Simulation summary

PBE run on L10 NiPd (space group P4/mmm) finished: DOS within ~0.4 eV of EF = 1.488 states/eV per atom, spin polarisation of the electronic states near the Fermi level = -55.52 %, largest local magnetic moment (spin contribution) = 0.775 Bohr magnetons
rSCAN run on NbWCN (space group Pmma), Mo substituting for W, 12.5% Mo finished: DOS within ~0.4 eV of EF = 0.227 states/eV per atom
LDA run on W3Au5 (space group Im-3m) finished: DOS within ~0.4 eV of EF = 1.017 states/eV per atom, highest zone-center phonon frequency of the computed cell = 181.6 cm-1
PBE+D3(BJ) run on niobium molybdenum sulfide (NbMo3S8) (space group No. 187), neutral S vacancy defect (site 4 of 4), 36-atom cell finished: DOS within ~0.4 eV of EF = 0.212 states/eV per atom
r2SCAN run on Sn3Si5C4 (space group No. 6) finished: DOS within ~0.4 eV of EF = 0.240 states/eV per atom
AM05 run on nickel platinum silicide (NiPtSi) (space group No. 189) (remark: doubtful: it relaxed to a cell whose proportions differ from the given one's by over 8%) finished: DOS within ~0.4 eV of EF = 0.356 states/eV per atom, excess enthalpy over a mechanical mixture of P-62m Pt2Si and P-62m Ni2Si = 60.34 meV per atom
PBE run on iridium platinum silicide (IrPtSi2) (space group No. 31) finished: DOS within ~0.4 eV of EF = 0.147 states/eV per atom
PBEsol run on CdSiAs2 (space group No. 160), neutral Cd vacancy defect, 28-atom cell finished: DOS within ~0.4 eV of EF = 0.319 states/eV per atom
LDA run on α-NaFeO2, As on the O site, 1 in 14 (remark: not the ground state) finished: DOS within ~0.4 eV of EF = 0.365 states/eV per atom, spin polarisation of the electronic states near the Fermi level = -60.72 %, net spin magnetization integrated over the cell = 30 Bohr magnetons, largest local magnetic moment (spin contribution) = 4.047 Bohr magnetons
PBE run on Ti3Ta3C4Si2 (space group P3m1), V substituting for Ta (site 3 of 3), 1 in 12 finished: DOS within ~0.4 eV of EF = 0.372 states/eV per atom
PBE run on InAlPSb (space group R3m), neutral Sb vacancy, 28-atom cell finished: DOS within ~0.4 eV of EF = 0.337 states/eV per atom
optB88-vdW run on Si7C (space group C2/m), neutral Si vacancy (site 1 of 7), 32-atom cell finished: DOS within ~0.4 eV of EF = 0.139 states/eV per atom